At the r2SCAN+rVV10 level, WC-type MoN (space group P-6m2) (remark: doubtful: it includes the strain energy of another functional's geometry) shows a total energy with respect to the NiAs structure type of 76.85 meV atom⁻¹.
According to AM05, NaCl-type technetium mononitride (remark: doubtful: it includes the strain energy of another functional's geometry) has a total energy with respect to the NiAs structure type of 450.3 meV atom⁻¹.
At the r2SCAN level, SC16 gallium monoarsenide (space group #205) (remark: doubtful: it includes the strain energy of another functional's geometry) shows a total energy with respect to the NiAs structure type of -277.5 meV atom⁻¹.